Computed values

When a (20-1)-oriented Ga2Cu2TeS3 surface [No. 5] is calculated with r2SCAN+rVV10, the semilocal electron affinity is 4.21 eV and the semilocal ionisation energy is 5.19 eV. We ran r2SCAN+rVV10 on a (001)-oriented matlockite-type strontium fluoride chloride surface and found that its semilocal electron affinity is 1.72 eV and its semilocal ionisation energy is 8.14 eV. We ran r2SCAN+rVV10 on a (010)-oriented SrGe7N10 surface [No. 7] (remark: a learned potential puts a cut that couldn't be used 0.29 J/m² lower) and found that its semilocal electron affinity is 2.92 eV and its semilocal ionisation energy is 5.72 eV. We ran r2SCAN+rVV10 on the (11-20) surface of Nd(HCO2)3 [R3m] (remark: 4f levels left out) and found that its semilocal electron affinity is 2.27 eV and its semilocal ionisation energy is 6.94 eV.